Simulation summary

compound & symmetry & functional & calculated band gap [eV] \\
\hline
ScNbN2 & P63/mmc & HSE06 hybrid DFT & 0.4 \\